Simulation summary

PBEsol run on HfMo3 (space group Immm, no. 71) finished: mean atomic volume = 16.4 Å3/atom
r²SCAN+D3(BJ) run on ZrReSe4 (space group P-1, no. 2), neutral vacancy on the Re sublattice (V_{Re}), 36-atom supercell, elemental reference states finished: energy of formation = 2.91 eV